Simulation summary

r2SCAN predicts that Ag2CrO2 (P-3m1) has a formation energy of -1.3 eV/atom.